Simulation summary

alpha-quartz silica (P3$_{2}$21, No. 154), (0001) slab, 9.1-Å-thick slab
functional: r²SCAN
electron affinity (EA): 4.39 eV
experiment: SiO2 (amorphous): electron affinity = 0.9 eV (298 K)